Calculated properties

Re$_2$WMoO$_{12}$ (P4mm) was studied in GGA-PBE (remark: doubtful: the cell and its end members may not have kept one structure), where its ΔH$_{mix}$ relative to W$_3$MoO$_{12}$ (P4mm) and Re$_3$MoO$_{12}$ (P4mm) equals 7.559 meV per atom.
ReW$_2$MoO$_{12}$ (P4mm) was studied in GGA-PBE (remark: doubtful: the cell and its end members may not have kept one structure), where its ΔH$_{mix}$ relative to W$_3$MoO$_{12}$ (P4mm) and Re$_3$MoO$_{12}$ (P4mm) equals 11.76 meV per atom.